Relaxed structures from a DFT study of As on Ge's site next to S on Ge's site in Ge (Fd-3m); at the measured lattice

They can include metastable forms, forms that only their symmetry keeps from distorting, and reference structures, such as a clean host or a free molecule. Many lattices were held, and may come from another functional. Learned potentials proposed many of the starting structures, and made any amorphous part.

A supercell with the defect (1 As, 62 Ge and 1 S atoms, charge +1), relaxed in r2SCAN:
64
Lattice="-11.3141 0.0001 0 -0.0001 11.3155 0 0 0 -11.3156" pbc="T T T"
Ge -2.131 9.184 -10.712
Ge -4.94 0.714 -10.597
Ge -2.092 3.501 -10.645
Ge -7.709 3.606 -10.58
Ge -10.6 6.375 -10.597
Ge -4.94 6.375 -10.601
Ge -7.813 9.224 -10.645
S -10.24 1.074 -10.197
Ge -6.331 2.145 -9.184
Ge -3.511 4.929 -9.207
Ge -9.169 4.984 -9.184
Ge -6.386 7.805 -9.207
Ge -0.721 7.807 -9.239
Ge -3.508 10.594 -9.239
Ge -0.675 2.221 -9.078
Ge -9.094 10.64 -9.078
Ge -2.101 0.668 -7.791
Ge -4.928 3.549 -7.765
Ge -7.765 6.387 -7.765
Ge -2.112 6.367 -7.806
Ge -10.647 9.214 -7.791
Ge -4.948 9.203 -7.806
Ge -7.711 0.76 -7.714
Ge -10.555 3.603 -7.714
Ge -3.516 2.119 -6.374
Ge -6.36 4.955 -6.356
Ge -9.195 7.799 -6.374
Ge -3.559 7.757 -6.409
Ge -9.18 2.135 -6.328
Ge -0.708 4.981 -6.349
Ge -6.334 10.608 -6.349
Ge -0.711 10.605 -6.336
Ge -2.109 3.522 -4.95
Ge -4.952 6.363 -4.95
Ge -7.793 9.207 -4.95
Ge -2.157 9.159 -4.989
Ge -10.605 0.71 -4.935
Ge -4.955 0.708 -4.935
Ge -7.769 3.546 -4.924
Ge -10.606 6.36 -4.935
Ge -3.546 4.923 -3.554
Ge -0.758 7.742 -3.578
Ge -6.392 7.769 -3.554
Ge -3.574 10.558 -3.578
Ge -6.383 2.119 -3.503
Ge -0.73 2.084 -3.516
Ge -9.195 4.932 -3.503
Ge -9.231 10.586 -3.516
Ge -2.164 0.607 -2.166
Ge -10.708 9.151 -2.166
Ge -7.809 0.662 -2.087
Ge -10.653 3.505 -2.087
Ge -4.938 3.519 -2.112
Ge -2.144 6.333 -2.137
Ge -7.795 6.377 -2.112
Ge -4.982 9.171 -2.137
Ge -3.513 2.072 -0.729
Ge -9.114 2.2 -0.663
Ge -6.331 4.984 -0.72
Ge -0.704 4.972 -0.699
Ge -9.242 7.803 -0.729
Ge -3.56 7.756 -0.743
Ge -6.342 10.611 -0.699
As -0.665 10.65 -0.728

A supercell with the defect (1 As, 62 Ge and 1 S atoms, charge +1), relaxed in HSE06:
64
Lattice="-11.3141 0.0001 0 -0.0001 11.3155 0 0 0 -11.3156" pbc="T T T"
Ge -2.124 9.191 -10.712
Ge -4.945 0.71 -10.602
Ge -2.096 3.5 -10.642
Ge -7.711 3.603 -10.58
Ge -10.604 6.37 -10.602
Ge -4.94 6.375 -10.602
Ge -7.815 9.22 -10.642
S -10.243 1.072 -10.196
Ge -6.333 2.142 -9.188
Ge -3.513 4.931 -9.204
Ge -9.172 4.982 -9.188
Ge -6.384 7.802 -9.204
Ge -0.719 7.806 -9.242
Ge -3.51 10.596 -9.242
Ge -0.675 2.216 -9.078
Ge -9.099 10.64 -9.078
Ge -2.107 0.667 -7.788
Ge -4.932 3.547 -7.768
Ge -7.768 6.383 -7.768
Ge -2.113 6.369 -7.804
Ge -10.647 9.209 -7.788
Ge -4.946 9.202 -7.804
Ge -7.713 0.761 -7.715
Ge -10.553 3.601 -7.715
Ge -3.518 2.123 -6.372
Ge -6.361 4.954 -6.358
Ge -0.708 4.981 -6.351
Ge -9.191 7.797 -6.372
Ge -3.555 7.76 -6.406
Ge -6.334 10.608 -6.351
Ge -9.18 2.134 -6.328
Ge -0.712 10.604 -6.339
Ge -4.952 6.363 -4.951
Ge -2.154 9.161 -4.984
Ge -10.607 0.708 -4.939
Ge -4.955 0.709 -4.937
Ge -7.771 3.544 -4.923
Ge -2.11 3.526 -4.948
Ge -10.605 6.36 -4.937
Ge -7.788 9.205 -4.948
Ge -3.544 4.929 -3.551
Ge -0.755 7.743 -3.576
Ge -6.386 7.771 -3.55
Ge -3.572 10.561 -3.576
Ge -6.381 2.121 -3.504
Ge -0.728 2.085 -3.52
Ge -9.194 4.934 -3.504
Ge -9.23 10.588 -3.52
Ge -2.161 0.609 -2.165
Ge -10.705 9.154 -2.165
Ge -7.81 0.663 -2.088
Ge -10.651 3.505 -2.088
Ge -4.937 3.522 -2.112
Ge -2.142 6.337 -2.133
Ge -7.793 6.378 -2.112
Ge -4.978 9.173 -2.133
Ge -3.515 2.072 -0.728
Ge -9.118 2.197 -0.661
Ge -6.332 4.983 -0.719
Ge -0.708 4.967 -0.702
Ge -9.243 7.801 -0.728
Ge -3.554 7.761 -0.738
Ge -6.348 10.608 -0.702
As -0.662 10.653 -0.731

A supercell with the defect (1 As, 62 Ge and 1 S atoms, charge +1), relaxed in PBEsol:
64
Lattice="-11.3141 0.0001 0 -0.0001 11.3155 0 0 0 -11.3156" pbc="T T T"
Ge -2.108 9.208 -10.711
Ge -4.941 0.713 -10.596
Ge -2.092 3.498 -10.636
Ge -7.717 3.598 -10.572
Ge -10.601 6.374 -10.596
Ge -4.942 6.373 -10.599
Ge -7.817 9.224 -10.636
S -10.347 0.968 -10.256
Ge -6.324 2.149 -9.183
Ge -3.512 4.93 -9.206
Ge -9.165 4.99 -9.183
Ge -6.385 7.804 -9.206
Ge -0.711 7.817 -9.239
Ge -3.499 10.604 -9.238
Ge -0.669 2.226 -9.068
Ge -9.089 10.647 -9.068
Ge -2.104 0.679 -7.779
Ge -4.927 3.553 -7.76
Ge -7.762 6.388 -7.76
Ge -2.111 6.372 -7.815
Ge -10.635 9.211 -7.779
Ge -4.943 9.205 -7.815
Ge -7.713 0.775 -7.713
Ge -10.539 3.602 -7.713
Ge -3.52 2.126 -6.363
Ge -0.707 4.981 -6.365
Ge -9.188 7.795 -6.363
Ge -3.557 7.758 -6.417
Ge -6.334 10.608 -6.365
Ge -9.178 2.136 -6.316
Ge -6.359 4.956 -6.35
Ge -0.706 10.61 -6.337
Ge -2.107 3.534 -4.95
Ge -7.78 9.208 -4.95
Ge -2.156 9.16 -4.998
Ge -10.605 0.709 -4.929
Ge -4.968 0.707 -4.937
Ge -7.768 3.547 -4.915
Ge -10.607 6.347 -4.937
Ge -4.947 6.368 -4.948
Ge -0.764 7.732 -3.593
Ge -3.583 10.552 -3.593
Ge -6.385 2.118 -3.495
Ge -0.729 2.095 -3.52
Ge -9.196 4.93 -3.495
Ge -3.541 4.932 -3.547
Ge -6.382 7.774 -3.548
Ge -9.22 10.586 -3.52
Ge -2.183 0.617 -2.19
Ge -10.698 9.132 -2.19
Ge -7.814 0.662 -2.075
Ge -10.653 3.501 -2.075
Ge -4.936 3.521 -2.112
Ge -2.14 6.34 -2.127
Ge -7.793 6.379 -2.112
Ge -4.975 9.176 -2.127
As -0.65 10.666 -0.78
Ge -3.514 2.074 -0.728
Ge -6.336 4.979 -0.723
Ge -0.706 4.971 -0.694
Ge -9.241 7.801 -0.728
Ge -3.548 7.767 -0.732
Ge -6.344 10.61 -0.694
Ge -9.137 2.178 -0.636

A supercell with the defect (1 As, 62 Ge and 1 S atoms, charge +1), relaxed in RPBE:
64
Lattice="-11.3141 0.0001 0 -0.0001 11.3155 0 0 0 -11.3156" pbc="T T T"
Ge -2.105 9.211 -10.723
Ge -4.945 0.712 -10.597
Ge -2.103 3.494 -10.648
Ge -7.707 3.608 -10.59
Ge -10.602 6.37 -10.598
Ge -4.932 6.383 -10.594
Ge -7.821 9.213 -10.649
S -10.249 1.066 -10.187
Ge -6.337 2.145 -9.19
Ge -3.512 4.924 -9.206
Ge -9.169 4.978 -9.19
Ge -6.391 7.803 -9.206
Ge -0.723 7.809 -9.246
Ge -3.506 10.593 -9.246
Ge -0.691 2.222 -9.07
Ge -9.093 10.624 -9.07
Ge -2.112 0.664 -7.785
Ge -4.935 3.547 -7.766
Ge -7.767 6.38 -7.766
Ge -2.111 6.366 -7.812
Ge -10.651 9.203 -7.785
Ge -4.949 9.204 -7.812
Ge -7.71 0.762 -7.714
Ge -10.553 3.604 -7.714
Ge -3.52 2.123 -6.371
Ge -6.362 4.953 -6.353
Ge -0.704 4.991 -6.35
Ge -9.191 7.795 -6.371
Ge -3.561 7.754 -6.419
Ge -6.324 10.611 -6.35
Ge -9.185 2.13 -6.329
Ge -0.711 10.605 -6.335
Ge -2.108 3.53 -4.955
Ge -4.95 6.365 -4.95
Ge -7.784 9.208 -4.955
Ge -2.16 9.155 -4.996
Ge -10.606 0.708 -4.934
Ge -4.952 0.713 -4.926
Ge -7.773 3.541 -4.925
Ge -10.601 6.363 -4.926
Ge -3.543 4.927 -3.553
Ge -0.764 7.745 -3.577
Ge -6.388 7.772 -3.553
Ge -3.57 10.551 -3.577
Ge -6.388 2.119 -3.498
Ge -0.737 2.085 -3.523
Ge -9.196 4.927 -3.498
Ge -9.23 10.578 -3.523
Ge -2.159 0.602 -2.163
Ge -10.712 9.157 -2.163
Ge -7.815 0.654 -2.089
Ge -10.66 3.5 -2.089
Ge -4.939 3.522 -2.115
Ge -2.142 6.334 -2.131
Ge -7.793 6.376 -2.115
Ge -4.981 9.173 -2.131
Ge -3.52 2.066 -0.736
Ge -9.122 2.193 -0.666
Ge -6.321 4.994 -0.722
Ge -0.707 4.967 -0.696
Ge -9.249 7.796 -0.736
Ge -3.546 7.769 -0.739
Ge -6.348 10.608 -0.696
As -0.614 10.701 -0.708
